Calculated properties

Mn at the (21-31) twin boundary in hcp Ru (substituting for Ru 1.7 Å from the boundary plane, one solute atom per 0.93 nm²) was studied in r²SCAN (remark: this method missed its lab check), where its segregation energy from substitutional solution in bulk ruthenium (negative when the solute is bound) equals -0.23 eV.